crystal  case  theory  remark  C_Q (e²qQ/h) of ¹⁷O [MHz]
InGaZnO₄ with an amorphous structure  O atom (bonded to 2 In and 1 Ga; 3.65 Å from the defect) at interstitial H (charge +1; as a hydroxyl; nearest metals Zn at 2.2 Å, Ga at 2.3 Å, In at 2.4 Å, In at 2.6 Å and Zn at 2.7 Å)  LAK on r2SCAN geometries  such values missed their lab check; a learned potential made the glass; the sign means little, as η is near 1  -4.12